CsZnScF6 in Imma was studied in r2SCAN, where its energy separation between the two highest valence bands equals 0.63 eV.

MgZn2-type KNa2 was studied in r2SCAN, where its absorptive part of the interband relative permittivity at 3 eV equals 0.18 and its absorptive part of the interband relative permittivity at 5 eV equals 0.06.

Within r²SCAN+rVV10, CsK2Sn2Cl7 in Imm2 is found to have an effective hole mass parallel to a of 0.29 mₑ and a hole effective mass along c of 0.98 mₑ.

Er2Fe2Si2C in C2/m was studied in r2SCAN, where its elastic tensor component C44 equals 76.8 GPa, its elastic tensor component C55 equals 90.0 GPa, its elastic tensor component C66 equals 110 GPa, its elastic tensor component C15 equals -18.0 GPa, its elastic tensor component C25 equals -2.9 GPa and its elastic tensor component C35 equals 20.3 GPa.

Within r2SCAN, Li2Si3O7 in Pbcm is found to have an elastic tensor component C11 of 115 GPa, an elastic tensor component C12 of 39.2 GPa, an elastic tensor component C13 of 59.3 GPa, an elastic tensor component C22 of 129 GPa, an elastic tensor component C23 of 38.7 GPa and an elastic tensor component C33 of 165 GPa.

MnInTiS3 in Cmcm was studied in r2SCAN, where its maximum spin moment within an atomic sphere equals 3.78 μB.

Within r2SCAN, Ba2MgPt2 in Immm is found to have an elastic shear modulus of 17.7 GPa, a Young's modulus of 46.5 GPa, a Poisson ratio (ν) of 0.32, a D_calc of 8.33 g/cc, a bulk modulus (K) of 40.6 GPa and an elastic anisotropy index Aᵁ of 0.37.

Within r2SCAN, Ba3Ir4Si16 in I4/mmm is found to have a spectral width of the hyperbolic regime of 0.00 eV and an average interband dielectric loss factor ε″ over the 800–2500 nm band of 46.

Within r²SCAN+rVV10, GePS in Pnna is found to have a ratio of bulk to shear moduli (K/G) of 1.41, a longitudinal wave speed cL of 4.18 km/s, a shear wave velocity of 2.53 km/s, an average sound velocity of 2.79 km/s, a Debye characteristic temperature of 295 K and a lower limit of lattice thermal conductivity of 0.65 W/m·K.

Within r2SCAN, Sr2Pd2ZnAl in Ibam is found to have an EFG Vzz (Sr) of 1.94 ×10²¹ V/m², an asymmetry parameter of the electric field gradient at Sr of 0.05, an absolute value of eQV_zz/h at the strontium nucleus of 14.3 MHz, a highest nuclear quadrupole resonance frequency of strontium of 2.38 MHz, an EFG Vzz (Pd) of -1.93 ×10²¹ V/m² and an asymmetry parameter of the electric field gradient at Pd of 0.05.

BiPtTe in P3m1 was studied in r²SCAN+rVV10, where its average Bader volume per Bi atom equals 26.5 Å3, its average Bader volume per Pt atom equals 22.8 Å3 and its average Bader volume per Te atom equals 28.1 Å3.

Within r2SCAN, ZrCr3 in R-3m is found to have a mean atomic volume of 16 A^3/atom.